Compound, Symmetry, System, Method, Atomic volume [Å³ per atom]
orthorhombic NbTi2N3, "Immm, No. 71", uniaxial strain ε = +0.75% along [100], PET-OMat-S (machine-learned potential), 10.1